At the r2SCAN+D3(BJ) level, a neutral Nb-site vacancy in WNbS4 (space group P1) (36-atom cell) shows a density of states within about 0.4 eV of the Fermi energy of 0.481 states/eV per atom.

At the DFT (PBEsol) level, Zn incorporated on the Al sublattice in AlCu4Y2Ge3 (space group P-4m2) (1 in 4) shows a density of states within about 0.4 eV of the Fermi energy of 0.335 states/eV per atom.

According to TM, As incorporated on the Al sublattice (site 3 of 3) in Al6Fe (space group Cmcm) (1 in 24) has a density of states within about 0.4 eV of the Fermi energy of 0.386 states/eV per atom.

At the MVS level, Lu incorporated on the Nb sublattice in β-niobium subcarbide (1 in 18) shows a density of states within about 0.4 eV of the Fermi energy of 0.510 states/eV per atom.

At the DFT (PBEsol) level, neutral antisite Au on the Ge sublattice (4-fold site) in Au4MgBa2Ge3 (space group P-4m2) (30-atom cell) shows a density of states within about 0.4 eV of the Fermi energy of 0.493 states/eV per atom.

At the OFR2 level, neutral antisite Pt on the Pd sublattice in PdPt2RhSc4 (space group R-3m) (32-atom cell) shows a density of states within about 0.4 eV of the Fermi energy of 0.585 states/eV per atom.

According to DFT (PBEsol), Cd incorporated on the Nb sublattice in WC-type niobium mononitride (1 in 18) has a density of states within about 0.4 eV of the Fermi energy of 0.226 states/eV per atom.

According to r2SCAN+SOC, the neutral Sn self-interstitial in TaSn2TiSe8 (space group C2/m) (24-atom cell) has a density of states within about 0.4 eV of the Fermi energy of 0.347 states/eV per atom.

At the HISS level, a neutral Ti vacancy (site 2 of 6) in Ti6PtNiSi8 (space group Pm) (32-atom cell) shows a density of states within about 0.4 eV of the Fermi energy of 0.386 states/eV per atom.

According to DFT (r2SCAN), GaFe14Ge (space group Cmmm) has a density of states within about 0.4 eV of the Fermi energy of 0.602 states/eV per atom, a spin polarisation in the vicinity of the Fermi level of -42.56 % and a largest local magnetic moment (spin contribution) of 2.848 μ_B.

According to DFT (PBEsol), a neutral Fe-site vacancy (next to 2 Fe, 6 Ni and 4 Pt) in Ni5Pt3Fe4 (space group Pm) (24-atom cell) has a density of states within about 0.4 eV of the Fermi energy of 1.038 states/eV per atom, a spin polarisation in the vicinity of the Fermi level of -42.92 %, a net spin magnetisation per cell of 28.59 μ_B and a largest local magnetic moment (spin contribution) of 2.920 μ_B.

According to DFT (PBEsol), a neutral Ca-on-La antisite (site 1 of 4) in CaLa9Y2 (space group P4/mmm) (24-atom cell) has a density of states within about 0.4 eV of the Fermi energy of 1.438 states/eV per atom.

According to HISS, Al6Ag5 (space group C2/m) has a density of states within about 0.4 eV of the Fermi energy of 0.253 states/eV per atom.

At the v2-sregTM level, neutral antisite Ca on the Sr sublattice in CuCaSrGe2Si (space group Fmmm) (24-atom cell) shows a density of states within about 0.4 eV of the Fermi energy of 0.239 states/eV per atom.

At the SCAN+rVV10 level, Au incorporated on the Pt sublattice (next to 8 Co and 4 Pt) in Pt5Co4 (space group I4/mmm) (1 in 15) shows a density of states within about 0.4 eV of the Fermi energy of 0.732 states/eV per atom, a spin polarisation in the vicinity of the Fermi level of -47.83 % and a largest local magnetic moment (spin contribution) of 2.169 μ_B.

At the DFT (PBEsol) level, a neutral Bi-site vacancy (9-fold site) in Bi3Ca4Ba2F2 (space group I4/mmm) (33-atom cell) shows a density of states within about 0.4 eV of the Fermi energy of 0.601 states/eV per atom.

According to DFT (PBEsol), a neutral Ti-site vacancy in Nb2AlTiC4 (space group P-1) (32-atom cell) has a density of states within about 0.4 eV of the Fermi energy of 0.290 states/eV per atom.

According to mBEEF, ScAuIn5 (space group P4/mmm) has a density of states within about 0.4 eV of the Fermi energy of 0.413 states/eV per atom.

According to DFT (LDA), Ag incorporated on the Cu sublattice in Al7Cu (space group Fm-3m) (25% Ag) (remark: doubtful: the k-mesh, or the interpolation on it, may be too coarse) has a density of states within about 0.4 eV of the Fermi energy of 0.357 states/eV per atom.

At the hybrid DFT (HSE06) level, Ge incorporated on the Ga sublattice in GaNiTi4N2 (space group P-6m2) (1 in 4) shows a density of states within about 0.4 eV of the Fermi energy of 0.390 states/eV per atom.

At the r2SCAN+rVV10 level, Fe incorporated on the Pt sublattice in PtZrSi (space group P6_3mc) (1 in 12) shows a density of states within about 0.4 eV of the Fermi energy of 0.270 states/eV per atom.

At the optPBE-vdW level, ZnAgHf (space group P4/nmm) shows a density of states within about 0.4 eV of the Fermi energy of 0.553 states/eV per atom.

At the DFT (LDA) level, Ge5Te6 (space group C2/m) shows a density of states within about 0.4 eV of the Fermi energy of 0.523 states/eV per atom.

At the hybrid DFT (HSE06) level, Sc substituting for Ta in D022 TaPd3 (space group I4/mmm) (20% Sc) shows a density of states within about 0.4 eV of the Fermi energy of 0.281 states/eV per atom.